First-principles data

rhombohedral Ta4HfC2N3 in #160, P = 8 GPa
functional: DFT (PBE)
remark: doubtful
density of states within about 0.2 eV of the Fermi level: 0.277 states/eV per atom